{"formula": "Hf3Co4Zn", "sg": "R-3m", "xc": "r²SCAN", "partial DOS of Hf 5d states at E_F per eV and Hf atom": 0.34, "partial DOS of Co 3d states at E_F per eV and Co atom": 0.20, "partial DOS of Zn 3d states at E_F per eV and Zn atom": 0.007}
{"formula": "CaHf7O15", "sg": "P-1", "xc": "r2SCAN+SOC", "valence-band spin splitting Δ_v [meV]": 0.00, "linear spin-splitting coefficient for holes [eV Å]": 0.00, "conduction-band spin splitting [meV]": 0.00, "conduction-band spin-splitting coefficient α [eV Å]": 0.00}
{"formula": "Ba5Mg4Au4", "sg": "I4/m", "xc": "r²SCAN", "Ba 5p orbital occupancy per atom": 6.0, "occupied Ba 5p band centre relative to E_F [eV]": -14.33, "Au 5d orbital occupancy per atom": 9.8, "occupied Au 5d band centre relative to E_F [eV]": -4.65}
{"formula": "Y2Pt3AuAl4", "sg": "P-4m2", "xc": "r²SCAN", "ε_2^inter(3 eV)": 5.0, "ε_2^inter(5 eV)": 7.5}
{"formula": "Ba8GaGe2", "sg": "C2/m", "xc": "r²SCAN", "remark": "metallic, and in good metals electrons carry most of the heat", "Pugh ratio (K/G)": 1.64, "P-wave velocity V_P [km s⁻¹]": 2.55, "transverse sound velocity [km s⁻¹]": 1.48, "average sound velocity [km s⁻¹]": 1.64, "θ_D [K]": 140, "minimum lattice contribution to the thermal conductivity [W m-1 K-1]": 0.25}
{"formula": "CsSrTaS4", "sg": "P2_1/m", "xc": "HSE06", "calculated minimum direct band gap [eV]": 3.55, "calculated E_gap with SO coupling [eV]": 3.51, "calculated direct gap E_g,dir with spin-orbit coupling included [eV]": 3.55}
{"formula": "Ti8CrGa2", "sg": "Immm", "xc": "r²SCAN", "fractional change in magnetic moment per fractional change in volume": 3.60, "B [GPa]": 103}
{"formula": "HfTi2NiRh2Al3", "sg": "Amm2", "xc": "r²SCAN", "mean imaginary part of the interband dielectric function from 800 to 2500 nm": 42}
{"formula": "RbFeNbS3", "sg": "P2_1/m", "xc": "r2SCAN shifted to the HSE06 gap", "refractive index along the b axis at 589 nm": 2.88, "RI at 589 nm (vibration direction 20° from a)": 2.79, "index of refraction at 589 nm for light polarized 47° from the c-axis": 2.96}
{"formula": "C9H7AgBF4N7", "sg": "P2_1/m", "xc": "r2SCAN+SOC", "bandgap (r2SCAN, SOC included) [eV]": 1.94}
{"formula": "Ca2LaCBi", "sg": "P4/mmm", "xc": "r2SCAN+rVV10", "V_zz at the Ca nucleus [×10²¹ V/m²]": -9.88, "(V_xx − V_yy)/V_zz at the Ca site": 0.06, "size of the Ca NMR quadrupolar coupling C_Q [MHz]": 9.75, "highest ν_NQR(Ca) [MHz]": 2.09, "V_zz at the La nucleus [×10²¹ V/m²]": -33.8, "(V_xx − V_yy)/V_zz at the La site": 0.00}
{"formula": "ordered PdTe1.5Se0.5", "sg": "C2/m", "xc": "HSE06", "calculated E_gap with SO coupling [eV]": 0.00}
{"formula": "YPdCu", "sg": "P-6m2", "xc": "r²SCAN", "worst-axis ρ_0λ [×10⁻¹⁶ Ω m²]": 17.2}
{"formula": "V5Zn", "sg": "Cmmm", "xc": "r²SCAN", "mean imaginary part of the interband dielectric function from 800 to 2500 nm": 45}
{"formula": "BaPt2As2", "sg": "P2_1/m", "xc": "r²SCAN", "spectral width of the hyperbolic regime [eV]": 0.00, "mean imaginary part of the interband dielectric function from 800 to 2500 nm": 24}
{"formula": "Ti5As3N", "sg": "P6_3/mcm", "xc": "r²SCAN", "unscreened plasma energy of the conduction electrons [eV]": 2.27, "unscreened plasma energy (minimum over polarisation directions) [eV]": 1.90, "lowest plasmon excitation energy [eV]": 19.87, "plasmonic quality factor −ε_1/ε_2 at 633 nm": 0.05, "opaque-surface solar absorptance α_sol [%]": 44, "visible transmittance T_vis at a film thickness of 10 nm [%]": 26}